Q: What does r2SCAN+rVV10 give for an iron-for-copper substitution in tetragonal SnCuAg2Se4 in I-4 (1 out of 4) (remark: doubtful: it includes the strain energy of another functional's geometry)?
A: The substitution energy is -0.50 eV.

Task: estimate the r2SCAN result for the (110) surface of SnGe3 in Pmm2 (10.6 Å film, hydrogen-capped).
Answer: computed electronic band gap 1.07 eV

Q: What does rMS-RPBEl give for tetragonal Mo3Ta2 in P4/mmm?
A: The DOS near EF (about ±0.4 eV) is 0.612 states/eV per atom.

Q: What does PBEsol give for a (11-20)-oriented surface of trigonal Ag2SrSeTe in P3m1 (film thickness 4.5 Å)?
A: The conduction band minimum below the vacuum level is 3.06 eV.

Q: What does r2SCAN give for a zinc-for-gallium substitution in trigonal AlGaAs2 in P-3m1 (1 out of 9)?
A: The substitution energy is 0.14 eV.

Q: What does HISS give for a (001)-oriented surface of tetragonal Ga2Ir4SrGe4 in I-42m (film thickness 13.4 Å)?
A: The computed electronic band gap is 0.00 eV.

Q: What does LDA give for Ca substituting for Zn in LiNbO3-type ZnTiO3 in R3c (1 in 8) (remark: doubtful: it includes the strain energy of another functional's geometry)?
A: The substitution energy is -3.68 eV.

Q: What does PBEsol give for tetragonal GaNiFeNb in I-4m2?
A: The compression modulus is 216 GPa.

Q: What does WC give for a (100) film of ZrIn3 (about 11 Å thick)?
A: The DOS near EF (about ±0.2 eV) is 0.739 states/eV per atom.

Q: What does PBEsol give for a (110)-oriented surface of tetragonal Rh2Ir3 in I4/mmm (film thickness 7.6 Å)?
A: The surface formation energy is 3.22 J m-2.

Task: estimate the HSE06 result for a neutral carbon-site vacancy in hexagonal Al2C in P63/mmc (cell size N_atoms = 54).
Answer: DOS near EF (about ±0.4 eV) 0.144 states/eV per atom

Task: estimate the MVS result for orthorhombic Pd2Sc2Ge3 in Cmcm.
Answer: DOS near EF (about ±0.4 eV) 0.436 states/eV per atom

Q: What does PET-MAD-S 1.6 (machine-learned potential) give for monoclinic In3AlSc2Te8 in C2/m?
A: The VRH shear modulus G is 15.20 GPa, the Hill Young's modulus EH is 40.70 GPa, the highest zone-center phonon frequency of the computed cell is 237.7 cm⁻¹, the mixing enthalpy with respect to Imma ScIn2Te4 and Imma ScAl2Te4 is -3.128 meV atom⁻¹, the Poisson's ratio (Hill) is 0.339 and the longitudinal sound velocity vl (polycrystalline) is 3.409 km/s.

Q: What does PBEsol give for a mercury-for-gold substitution (site 2 of 2) in orthorhombic CuAu3 in Pmmn (1 out of 24)?
A: The DOS near EF (about ±0.4 eV) is 0.298 states/eV per atom.

Task: estimate the HSE06 result for a neutral lanthanum-site vacancy (14-fold site) in tetragonal AuPd2La5 in I4/mcm (32 atoms per supercell, pure elements as reference) (remark: doubtful: it includes the strain energy of another functional's geometry).
Answer: E_f 0.93 eV

Task: estimate the GAM result for orthorhombic Ga3AlLi2Sc4 in Amm2 (remark: doubtful: it relaxed to a cell whose proportions differ from the given one's by over 8%).
Answer: E_f -0.23 eV atom⁻¹